{"compound": "cubic tantalum carbide", "space_group": "Fm-3m", "system": "one P atom captured by the C monovacancy, phosphorus with 6 Ta in its first coordination shell", "method": "r²SCAN+rVV10 on rescaled r²SCAN geometries", "remark": "not checked against measurements; the small cell strains the interstitial, raising its energy", "vacancy trapping energy of interstitial phosphorus neglecting zero-point energy (positive when trapping is favorable) [eV]": 5.61, "trapping energy of interstitial phosphorus at the vacancy (positive if trapping is favourable, including r2SCAN zero-point energy) [eV]": 5.61}
{"compound": "orthorhombic dinickel silicide", "space_group": "Pnma", "system": "one P atom captured by the Si monovacancy, phosphorus with 9 Ni in its first coordination shell", "method": "DFT (r2SCAN)", "remark": "not checked against measurements; the lowest interstitial has a host atom off its site, which may take a high barrier to reach; in the undisturbed crystal it would dissolve less, bind to vacancies more strongly and perhaps move faster", "vacancy trapping energy of interstitial phosphorus neglecting zero-point energy (positive when trapping is favorable) [eV]": 4.98, "ZPE-corrected binding energy of interstitial phosphorus to the vacancy (positive for attraction) [eV]": 4.99}
{"compound": "RuO2", "space_group": "P42/mnm", "system": "P trapped at a vacancy of Ru, P next to 6 O", "method": "PBEsol on rescaled r²SCAN geometries", "remark": "not checked against measurements; run without spin, though r2SCAN would give the crystal moments", "vacancy trapping energy of interstitial phosphorus neglecting zero-point energy (positive when trapping is favorable) [eV]": 5.44, "trapping energy of interstitial phosphorus at the vacancy (positive if trapping is favourable, including r2SCAN zero-point energy) [eV]": 5.48}
{"compound": "hexagonal tantalum nitride", "space_group": "P-62m", "system": "one P atom captured by the Ta monovacancy, lowest-energy Ta site, P coordinated to 3 N", "method": "RPBE on rescaled r²SCAN geometries", "remark": "not checked against measurements; the small cell strains the interstitial, raising its energy; includes the vacancy's move to another kind of site", "vacancy trapping energy of interstitial phosphorus neglecting zero-point energy (positive when trapping is favorable) [eV]": 3.04, "trapping energy of interstitial phosphorus at the vacancy (positive if trapping is favourable, including r2SCAN zero-point energy) [eV]": 3.06}